{"compound": "SrCr3O4", "space_group": "No. 223", "method": "r2SCAN+U", "D_calc [g/cm³]": 5.28}
{"compound": "FeMoCl6", "space_group": "No. 163", "method": "r2SCAN+U+rVV10", "mean atomic volume [Å³/atom]": 24}
{"compound": "Sr5Ni2Fe2O11", "space_group": "No. 139", "method": "r2SCAN+U", "D_calc [g/cm³]": 5.32, "formation energy ΔEcp relative to the most competing phases [meV per atom]": 69, "N(EF) [per eV per atom]": 0.16}
{"compound": "La3ScO6", "space_group": "No. 146", "method": "HSE06", "calculated band gap [eV]": 5.5}
{"compound": "KAuS2", "space_group": "No. 47", "method": "HSEsol", "formation energy per atom [eV/atom]": -0.6}
{"compound": "BaYAgSe3", "space_group": "No. 63", "method": "HSEsol", "calculated band gap [eV]": 1.9}
{"compound": "PrMg2Zn4", "space_group": "No. 139", "method": "r²SCAN", "formation energy per atom [eV/atom]": -0.2}
{"compound": "Sc3Os", "space_group": "Pm-3n", "method": "r²SCAN", "net magnetization [μB/atom]": 0.6}
{"compound": "Ge2Si7Cl", "space_group": "No. 166", "system": "start: r²SCAN", "method": "GW (G0W0 from r2SCAN)", "calculated band gap [eV]": 1.4}
{"compound": "Gd3GaO6", "space_group": "Cmc21", "method": "r²SCAN", "D_calc [g/cm³]": 7.64, "formation energy ΔEcp relative to the most competing phases [meV per atom]": -9, "cohesive energy [eV/atom]": 6.54}
{"compound": "Ba2Sb", "space_group": "No. 62", "method": "r2SCAN+rVV10", "maximum on-site magnetic moment [μ_B]": 0.18, "magnetization [T]": 0.09, "unsigned degree of spin polarisation at EF [%]": 44, "energy of the lowest non-ferromagnetic order relative to the ferromagnetic state [meV per magnetic atom]": 81}
{"compound": "MnCrO4 (manganese chromate)", "space_group": "No. 29", "method": "r2SCAN+U", "D_calc [g/cm³]": 4.84}
{"compound": "Cu3MnTe2S2", "space_group": "No. 35", "method": "r²SCAN", "maximum on-site magnetic moment [μ_B]": 2.97, "magnetization [T]": 0.13, "unsigned degree of spin polarisation at EF [%]": 76, "energy of the lowest non-ferromagnetic order relative to the ferromagnetic state [meV per magnetic atom]": 16}
{"compound": "ordered KNiBr1.5Cl1.5", "space_group": "No. 194", "method": "r2SCAN+rVV10", "D_calc [g/cm³]": 3.60, "cohesive energy [eV/atom]": 3.37}
{"compound": "SrLa2Se4", "space_group": "No. 122", "method": "r2SCAN+rVV10", "bulk modulus B0 [GPa]": 62}
{"compound": "CuTaS3", "space_group": "No. 63", "method": "rev-vdW-DF2", "D_calc [g/cm³]": 6.55, "formation energy ΔEcp relative to the most competing phases [meV per atom]": 127, "N(EF) [per eV per atom]": 0.12}
{"compound": "Bi3O3(BO3)", "space_group": "No. 148", "method": "r²SCAN", "calculated band gap [eV]": 3.4}
{"compound": "antiperovskite Mn3PtN", "space_group": "No. 221", "method": "r²SCAN", "formation energy per atom [eV/atom]": -0.7}
{"compound": "Li4Cr3MoO8", "space_group": "C2", "method": "HSE06", "calculated band gap [eV]": 3.2}
{"compound": "La3W2N7", "space_group": "No. 139", "method": "GGA-PBE", "net magnetization [μB/atom]": 0.0}
{"compound": "Li3LuO3", "space_group": "No. 15", "method": "HSEsol", "formation energy per atom [eV/atom]": -2.6}
{"compound": "HfTaO3N", "space_group": "No. 4", "method": "HSE06", "net magnetization [μB/atom]": 0.0}
{"compound": "GdSbTe", "space_group": "No. 129", "method": "r2SCAN+rVV10", "D_calc [g/cm³]": 7.95, "formation energy ΔEcp relative to the most competing phases [meV per atom]": -95, "cohesive energy [eV/atom]": 4.51, "N(EF) [per eV per atom]": 0.19}
{"compound": "BaPb2Cl6", "space_group": "P-3m1", "method": "r2SCAN+rVV10", "formation energy per atom [eV/atom]": -2.0}